DFT results

Compound & Symmetry & Method & Lowest optical-branch frequency at the BZ center (negative for an imaginary mode) [cm-1] \\
\hline
YCuOSe & P4/nmm & SevenNet-l3i5 (machine-learned potential) & 50.18 \\